rhombohedral Ti₅Si (space group R32, No. 155) by r2SCAN → shear elastic modulus 53 GPa, Young's modulus 140 GPa
rhombohedral CuSi₃ (space group R-3m, No. 166) by r2SCAN → E_form 0.02 eV atom⁻¹
orthorhombic Sr₃SnOSe₄ (space group Pna2₁, No. 33) by r2SCAN → density 4.96 g cm⁻³, decomposition energy ΔE_d (compound minus competing phases) 98 meV atom⁻¹, cohesive energy of the solid 4.27 eV atom⁻¹
ScZrTaN4 (space group P4122), no spin by r2SCAN → atomic volume 12.7 Å³/atom
monoclinic Mn₂Co₁₂P₇ (space group P2₁/m, No. 11) by r2SCAN → shear elastic modulus 103 GPa, Young's modulus 267 GPa
trigonal MgMnVO₃ (space group P3m1, No. 156) by r2SCAN → largest local moment 4.12 μB, μ_0M_s 0.00 T, energy by which FM order is favored over the best competing order -216 meV per magnetic atom
SrNb2 (space group Cmcm) by r2SCAN → magnetic moment 0.00 μ_B/atom
cubic ordered LaSb₀.₇₅As₀.₂₅ (space group Pm-3m, No. 221), (110) surface by r2SCAN+rVV10 → surface energy σ 0.97 J/m^2